DFT results

[rev-vdW-DF2] NH2 adsorbed on Ru(10-15) precovered with 1.2 chd per nm², 1.69 nm² cell, chd: 1,3-cyclohexadiene (remark: this method missed its lab check on clean surfaces; the clean surface's cell may differ in width): shift in adsorption energy vs. the clean surface (positive if weaker) = 0.17 eV
[r2SCAN+rVV10//rev-vdW-DF2] MoBr4(ads) on Si-precovered Mo(110) with an Si areal density of 10.7 × 10^14 cm⁻², 1.12 nm² of surface per periodic cell (remark: the same calculation in rev-vdW-DF2 missed its lab check on clean surfaces; an adsorbed state may be short-lived; it may split as it lands; the clean surface was searched harder than the layer): shift in adsorption energy vs. the clean surface (positive if weaker) = 4.05 eV
[optB88-vdW//rev-vdW-DF2] MoO2Cl2 on Si-terminated Mo3Si(110) with 17.7 preadsorbed Si atoms per nm², 1.35 nm² of surface per periodic cell (remark: the same calculation in rev-vdW-DF2 missed its lab check on clean surfaces; the surface itself rearranges; the layer rearranges into a higher form than its reference, and a lower one may exist; an adsorbed state may be short-lived; it may split as it lands; the search may have missed a lower arrangement of the layer): shift in adsorption energy vs. the clean surface (positive if weaker) = 0.45 eV
[r2SCAN+rVV10//rev-vdW-DF2] SiH2Cl2 on the Si-terminated (10-12) surface of NbSi2 precovered with 6.5 Br/nm², 1.53 nm² of surface per periodic cell (remark: the same calculation in rev-vdW-DF2 missed its lab check on clean surfaces; the surface itself rearranges; an adsorbed state may be short-lived; it binds differently on the clean surface): shift in adsorption energy vs. the clean surface (positive if weaker) = 0.57 eV
[r2SCAN+rVV10//rev-vdW-DF2] Ir(C2H4)2Cp adsorbed on Ir(111) precovered with 1.2 (Cp) per nm², 1.61 nm² of surface per periodic cell (remark: the same calculation in rev-vdW-DF2 missed its lab check on clean surfaces; it binds differently on the clean surface): shift in adsorption energy vs. the clean surface (positive if weaker) = 0.33 eV
[r2SCAN+rVV10//rev-vdW-DF2] Si2Cl6 adsorbed on Ni/Si-terminated NiSi(111) precovered with 1.9 acac per nm², 1.54 nm² cell, acac: acetylacetonate (remark: the same calculation in rev-vdW-DF2 missed its lab check on clean surfaces; the clean surface's cell may differ in width): shift in adsorption energy vs. the clean surface (positive if weaker) = -0.10 eV
[rev-vdW-DF2] Al(CH3)2Cl* on Al/Ni-terminated NiAl(110) with 3.0 EtCp/nm², 1.64 nm² of surface per periodic cell (remark: this method missed its lab check on clean surfaces; it may split as it lands; the clean surface's cell may differ in width; it binds differently on the clean surface): shift in adsorption energy vs. the clean surface (positive if weaker) = 0.17 eV
[RPBE//rev-vdW-DF2] N2H4(ads) on Rh(211) at a preadsorbed hfac coverage of 1.7 nm⁻², 1.78 nm² cell, hfac: hexafluoroacetylacetonate (remark: the same calculation in rev-vdW-DF2 missed its lab check on clean surfaces; the layer rearranges into a higher form than its reference, and a lower one may exist; the layer has a lower arrangement that the search missed; the search may have missed a lower arrangement of the layer; the clean surface's cell may differ in width): shift in adsorption energy vs. the clean surface (positive if weaker) = -0.04 eV
[RPBE//rev-vdW-DF2] H/RuAl(100) (adatom, Al-terminated surface, preadsorbed O at 22.3 nm⁻²), 1.07 nm² of surface per periodic cell (remark: the same calculation in rev-vdW-DF2 missed its lab check on clean surfaces; the surface itself rearranges; may include a further rebuilding of the surface; the clean surface was searched harder than the layer): shift in adsorption energy vs. the clean surface (positive if weaker) = 0.35 eV
[RPBE//rev-vdW-DF2] atomic H adsorbed on Si-terminated CoSi2(111) precovered with 0.7 iPr-dad per nm², 1.49 nm² cell, iPr-dad: 1,4-diisopropyl-1,4-diazabutadiene (remark: the same calculation in rev-vdW-DF2 missed its lab check on clean surfaces; the clean surface's cell may differ in width): shift in adsorption energy vs. the clean surface (positive if weaker) = 0.04 eV
[r2SCAN+rVV10//rev-vdW-DF2] Cu(acac)2 adsorbed on Al-terminated θ-CuAl2(001) precovered with 1.6 acac per nm², 1.83 nm² cell, acac: acetylacetonate (remark: the same calculation in rev-vdW-DF2 missed its lab check on clean surfaces; the surface itself rearranges; the layer rearranges into a higher form than its reference, and a lower one may exist; an adsorbed state may be short-lived; it may split as it lands; the clean surface was searched harder than the layer): shift in adsorption energy vs. the clean surface (positive if weaker) = 0.55 eV
[optB88-vdW//rev-vdW-DF2] PF3 on nickel-terminated δ-Ni2Si(100) (axes b < a < c) with a pre-existing SiCl coverage of 8.6 per nm², 1.05 nm² of surface per periodic cell (remark: the same calculation in rev-vdW-DF2 missed its lab check on clean surfaces; the layer rearranges into a lower form than its reference; it binds differently on the clean surface): shift in adsorption energy vs. the clean surface (positive if weaker) = 1.39 eV
[RPBE//rev-vdW-DF2] WCl5(ads) on Si-terminated t-WSi2(112) (Cl precoverage = 6.4 nm⁻²), 1.24 nm² of surface per periodic cell (remark: the same calculation in rev-vdW-DF2 missed its lab check on clean surfaces; the surface itself rearranges; the layer has a lower arrangement that the search missed; may include a further rebuilding of the surface; it binds differently on the clean surface): shift in adsorption energy vs. the clean surface (positive if weaker) = 1.78 eV